Within r2SCAN, As24ClN8Sn16Zn16 (P2, no. 3) (spin-unpolarized) is found to have a volume of 21.8 Å³/atom.
Mg7HgCd24Te32 (Fmm2) was studied in HSEsol, where its volume equals 33.8 Å³/atom.